clean Cu(111), ordered monolayer of C6H6O (R-OH → RO* + ½ H2, R = phenyl), 3.64 × 10¹⁴ molecules/cm², 1 per cell by r2SCAN+rVV10 on rev-vdW-DF2 geometries (remark: not checked against measurements) => average reaction energy per adsorbate (uncoated surface and gas as reference, negative = favourable) -0.71 eV, Φ_bare 4.95 eV
Si(111), with one H on each top Si atom, ordered monolayer of the alkene C10H20 (Si-H* + R-CH=CH2 → Si-CH2CH2R*, R = octyl), 5.21 molecules per nm², 2 per cell by optB88-vdW on rev-vdW-DF2 geometries (remark: not checked against measurements) => average reaction energy per adsorbate (uncoated surface and gas as reference, negative = favourable) -1.71 eV
bare Cu2O(111), ordered monolayer of the phosphonic acid C11H23O3P (R-PO(OH)2 → RPO3H* + H*, R = undec-10-enyl, H* on a surface anion), 3.23 molecules per nm², 1 per cell by rev-vdW-DF2 (remark: not checked against measurements; a non-stoichiometric surface may be more stable; includes a rearrangement of the surface) => average reaction energy per adsorbate (uncoated surface and gas as reference, negative = favourable) -2.95 eV, monolayer formation energy per unit area from the uncoated surface and the gas (negative if favourable) -9.5 eV/nm²
pristine α-Al2O3(0001), ordered monolayer of the carboxylic acid C13H10O2 (R-COOH → RCOO* + H*, R = biphenyl-4-yl, H* on a surface anion), 2.56 × 10¹⁴ molecules/cm², 1 per cell by BEEF-vdW on rev-vdW-DF2 geometries (remark: not checked against measurements) => average reaction energy per adsorbate (uncoated surface and gas as reference, negative = favourable) -2.53 eV
clean Co(0001), ordered monolayer of the alcohol C4H10O (R-OH → RO* + ½ H2, R = butyl), 4.76 × 10¹⁴ molecules/cm², 1 per cell by rev-vdW-DF2 (remark: not checked against measurements) => average reaction energy per adsorbate (uncoated surface and gas as reference, negative = favourable) -1.00 eV, monolayer formation energy per unit area from the uncoated surface and the gas (negative if favourable) -4.8 eV/nm², Φ_bare 5.23 eV
clean Mo(110), ordered monolayer of the thiol C12H23F3S (R-SH → RS* + ½ H2, R = 12,12,12-trifluorododecyl), 3.58 × 10¹⁴ molecules/cm², 1 per cell by BEEF-vdW on rev-vdW-DF2 geometries (remark: not checked against measurements) => average reaction energy per adsorbate (uncoated surface and gas as reference, negative = favourable) -3.07 eV, Φ_bare 4.79 eV
bare anatase TiO2(101), ordered monolayer of the phosphonic acid C12H27O3P (R-PO(OH)2 → RPO3H* + H*, R = dodecyl, H* on a surface anion), 5.17 molecules per nm², 2 per cell by BEEF-vdW on rev-vdW-DF2 geometries (remark: not checked against measurements; protons moved, so the layer isn't quite the equation's product) => average reaction energy per adsorbate (uncoated surface and gas as reference, negative = favourable) -1.99 eV
clean W(110), ordered monolayer of the phosphonic acid C18H39O3P (R-PO(OH)2 → RPO3* + H2, R = octadecyl), 3.54 × 10¹⁴ molecules/cm², 1 per cell by BEEF-vdW on rev-vdW-DF2 geometries (remark: not checked against measurements) => average reaction energy per adsorbate (uncoated surface and gas as reference, negative = favourable) -4.15 eV, Φ_bare 5.06 eV